DFT results

When a (010)-oriented orthorhombic CdLi2GeS4 surface (space group Pmn21) is calculated with the study of adsorption in HSE06+D4 (starting from r2SCAN+rVV10's structures), the adsorption energy of H by HSE06+D4 is 1.35 eV.
When a (0001)-oriented 2H-SnS2 surface is calculated with the study of adsorption in HSE06+D4 (starting from r2SCAN+rVV10's structures), the adsorption energy of H by HSE06+D4 is 0.98 eV.
We ran the study of adsorption in HSE06+D4 (starting from r2SCAN's structures) on a (110)-oriented cubic Ti-Mo-Ir compound Ti2MoIr surface (space group Fm-3m) and found that its adsorption energy of H by HSE06+D4 is -1.41 eV.
When a (101)-oriented orthorhombic Y4CN surface (space group Imma) is calculated with the study of adsorption in HSE06+D4 (starting from r2SCAN's structures), the adsorption energy of H by HSE06+D4 is -1.48 eV.
We ran the study of adsorption in HSE06+D4 (starting from r2SCAN's structures) on a (13-1) slab of monoclinic tantalum aluminum silicide (Ta3Al2Si4) (space group C2) (remark: on one of two sides that nearly tie) and found that its adsorption energy of H by HSE06+D4 is -0.771 eV.
We ran the study of adsorption in HSE06+D4 (starting from r2SCAN's structures) on a (001) slab of orthorhombic zirconium zinc oxide (Zr3ZnO) (space group Cmcm) and found that its adsorption energy of H by HSE06+D4 is -1.63 eV.
We ran the study of adsorption in HSE06+D4 (starting from r2SCAN's structures) on a (001) slab of monoclinic indium niobium oxide (InNbO3) (space group C2/m) and found that its adsorption energy of H by HSE06+D4 is 0.57 eV.
When a (001)-oriented orthorhombic InSbSe3 surface (space group Pnma) is calculated with the study of adsorption in HSE06+D4 (starting from r2SCAN+rVV10's structures) (remark: at this coverage), the adsorption energy of H by HSE06+D4 is 1.12 eV.
When a (11-23) slab of rhombohedral titanium nitride (Ti3N2) (space group R-3c) is calculated with the study of adsorption in HSE06+D4 (starting from r2SCAN's structures), the adsorption energy of H by HSE06+D4 is -1.35 eV.
When a (20-1)-oriented monoclinic Sc6CN2 surface (space group C2/m) is calculated with the study of adsorption in HSE06+D4 (starting from r2SCAN's structures), the adsorption energy of H by HSE06+D4 is -1.52 eV, the adsorption energy of N by HSE06+D4 is -2.53 eV and the adsorption energy of H less that of N by HSE06+D4 is 1.01 eV.
When a (010) slab of orthorhombic hafnium boride (Hf2B3) (space group Cmcm) is calculated with the study of adsorption in HSE06+D4 (starting from r2SCAN's structures), the adsorption energy of H by HSE06+D4 is -1.17 eV, the adsorption energy of CO by HSE06+D4 is -4.29 eV and the adsorption energy of H less that of CO by HSE06+D4 is 3.11 eV.
We ran the study of adsorption in HSE06+D4 (starting from r2SCAN+rVV10's structures) on a (001) slab of monoclinic rubidium barium vanadium sulfide (RbBaVS4) (space group P21/m) and found that its adsorption energy of H by HSE06+D4 is 0.19 eV.
We ran the study of adsorption in HSE06+D4 (starting from r2SCAN's structures) on a (10-1)-oriented monoclinic Zr5Se2S4 surface (space group C2/m) and found that its adsorption energy of H by HSE06+D4 is -0.07 eV, its adsorption energy of N by HSE06+D4 is 0.24 eV and its adsorption energy of H less that of N by HSE06+D4 is -0.31 eV.
When a (0001) slab of hexagonal zirconium lead sulfide (Zr5Pb3S) (space group P63/mcm) is calculated with the study of adsorption in HSE06+D4 (starting from r2SCAN's structures), the adsorption energy of H by HSE06+D4 is -1.04 eV.
We ran the study of adsorption in HSE06+D4 (starting from r2SCAN's structures) on a (131) slab of monoclinic zirconium titanium nitride (ZrTi5N6) (space group C2/m) and found that its adsorption energy of H by HSE06+D4 is -0.19 eV, its adsorption energy of Cl by HSE06+D4 is -2.39 eV and its adsorption energy of H less that of Cl by HSE06+D4 is 2.20 eV.
We ran the study of adsorption in HSE06+D4 (starting from r2SCAN's structures) on a (10-10) slab of trigonal zirconium titanium arsenide (Zr3TiAs4) (space group P3m1) (remark: on one of two sides that nearly tie) and found that its adsorption energy of H by HSE06+D4 is -0.90 eV, its adsorption energy of OH by HSE06+D4 is -2.06 eV and its adsorption energy of H less that of OH by HSE06+D4 is 1.17 eV.